| Crystal | Case | Method | Remark | d(F_ads–Rh_surf), shortest [Å] | Maximum Rh-F bond length within the adsorbate [Å] |
|---|---|---|---|---|---|
| RhF6 on MnP-type RhSi(011) (axes b < a < c), Si termination, precovered with 20.2 Rh per nm² | lateral cell area: 1.58 nm² | rev-vdW-DF2 | an adsorbed state may be short-lived | 2.05 | 2.06 |